Simulation summary

## Ba-Sr compound Ba5Sr2 (space group C2/m, monoclinic)
r²SCAN results
closest Sr–Sr contact distance: 4.29 Å
minimum Ba–Sr interatomic distance: 4.30 Å

## La-Ir-Ag compound La4IrAg2 (space group C2/m, monoclinic)
r²SCAN results
minimum La–Ir interatomic distance: 2.79 Å
closest Ag–Ag contact distance: 2.86 Å